Task: estimate the HSE06 result for FeIr$_{3}$ [Pm$\bar{3}$m] (remark: not the ground state; doubtful).
Answer: B$_{0}$ 361 GPa

Q: What does r2SCAN give for Ba$_{2}$PBr [R$\bar{3}$m]?
A: The B$_{0}$ is 29 GPa.

Q: What does HSE03 give for LaCoGa$_{6}$ [P4/mmm]?
A: The B$_{0}$ is 89 GPa.

Task: estimate the PET-MAD-S 1.6 (machine-learned potential) result for Mg$_{3}$Zn$_{3}$SeTe$_{5}$ [P3m1].
Answer: B$_{0}$ 41 GPa

Q: What does PET-OMAD-S+D3(BJ) (machine-learned potential) give for Au2SnS2Se [Cmc21]?
A: The B$_{0}$ is 31 GPa.

Q: What does PBEsol give for CdHg$_{2}$ZnTe$_{4}$ [I$\bar{4}$]?
A: The B$_{0}$ is 44 GPa.

Q: What does r2SCAN give for Sr$_{4}$Ni$_{3}$P [Pmm2]?
A: The B$_{0}$ is 35 GPa.

Q: What does PBEsol give for La$_{4}$Ga$_{3}$ [R$\bar{3}$]?
A: The B$_{0}$ is 49 GPa.

Task: estimate the PBEsol result for Pu$_{2}$Pt$_{2}$Ga [P4/mbm] (remark: not the ground state).
Answer: B$_{0}$ 115 GPa

Q: What does PBEsol give for LiAg$_{2}$ [Fd$\bar{3}$m]?
A: The B$_{0}$ is 66 GPa.

Q: What does EAM (force field) give for FeCo$_{6}$Pt$_{7}$ [C2/m]?
A: The B$_{0}$ is 233 GPa.

Q: What does HSE06 give for Mg$_{3}$NiO$_{4}$ [Cmmm]?
A: The B$_{0}$ is 178 GPa.

Task: estimate the r2SCAN result for CaSiSe$_{3}$ [Pm$\bar{3}$m].
Answer: B$_{0}$ 61 GPa

Q: What does N12 give for Sc3GeN [Pm-3m]?
A: The B$_{0}$ is 126 GPa.

Q: What does PBEsol give for Sr$_{2}$AgO$_{2}$Cl [R$\bar{3}$m]?
A: The B$_{0}$ is 55 GPa.

Task: estimate the r2SCAN result for UPdSn [P6/mmm].
Answer: B$_{0}$ 118 GPa